First-principles data

formula	space group	functional	average volume per atom [A^3/atom]
iron cobalt molybdenum oxide (Fe<sub>2</sub>CoMo<sub>3</sub>O<sub>12</sub>)	Cmm2, #35	PBE+U	11.2
Ti4PdNi3Si4	Pm	MACE-MPA-0 (machine-learned potential)	13.7